First-principles data

formula & symmetry & system & functional & remark & result \\
\hline
monoclinic AuCl3 & P21/c & - & evGW0@r2SCAN & - & computed band gap 3.54 eV \\
monoclinic ScBi3Ru2O9 & C2/m & at 5 GPa & r2SCAN & - & total magnetic moment per atom 0.15 μB/atom \\
orthorhombic CsNpAgS3 & Cmcm & +3.6% biaxial strain in the (001) plane, other dimensions held & PBEsol & - & total magnetic moment per atom 0.50 μB/atom \\
C5H13Cl3N2Mg & P21 & - & LAK & doubtful: it includes the strain energy of another functional's geometry & heat of formation -0.57 eV per atom \\
monoclinic Cu2HfTe3 & P21/m & - & r2SCAN & doubtful: it includes the strain energy of another functional's geometry & heat of formation -0.54 eV per atom \\
tetragonal Ti6MoFe & I4/mmm & - & r2SCAN & - & length of lattice vector a 4.357 Å; c 13.33 Å; mass density 5.762 g/cm3; average distance from each atom to its closest neighbor 2.683 Å; d_min(Mo–first shell) 2.621 Å; longest Mo–neighbour distance in the first coordination sphere 2.621 Å \\
rhombohedral Au2AgIn2Sn & R3m & -3.6% biaxial strain in the (0001) plane & PET-MAD-S 1.6 (machine-learned potential) & - & V/N 22.4 Å^3/atom \\
tetragonal Hf5P4 & I4/m & - & r2SCAN & - & V/N 20.9 Å^3/atom \\
trigonal SnVS4 & P-3m1 & - & MS-B86bl & - & total magnetic moment per atom 0.17 μB/atom \\
Ag2HfS2Se & C2/m & +1% uniaxial strain along [010] & PBEsol & - & hole effective mass (harmonic mean over directions) 0.573 mₑ; energy relative to the unstrained structure 0.381 meV per atom; uniaxial normal stress (compression negative) 0.594 GPa \\
monoclinic Mg8SnSi3O16 & Pm & - & mTASK & - & computed smallest direct gap 5.537 eV \\
monoclinic Y4Ag4Se3STe4 & Pm & +3.6% shear strain between [001] and [010] & MACE-MPA-0 (machine-learned potential) & - & energy relative to the unstrained structure 1.809 meV per atom; tangential stress 0.583 GPa \\